DFT results

Formula	Space group	Method	Remark	Result
MnP-type PdSi	Pnma	r²SCAN	-	shear modulus 67 GPa; Young's modulus 178 GPa
CuHf$_4$N$_2$	Cmcm	HSE06	without scattering by electrons; metallic, and in good metals electrons carry most of the heat; the lattice part leaves out scattering by electrons, so may be too high	lattice thermal conductivity along a at 300 K by the Boltzmann equation in HSE06 21.11 W/(m K); lattice thermal conductivity along b at 300 K by the Boltzmann equation in HSE06 12.32 W/(m K); lattice thermal conductivity along c at 300 K by the Boltzmann equation in HSE06 13.78 W/(m K); mean lattice thermal conductivity with one isotope of each element at 300 K by the Boltzmann equation in HSE06 16.48 W/(m K); lattice thermal conductivity in its best direction at 300 K by the Boltzmann equation in HSE06 21.11 W/(m K)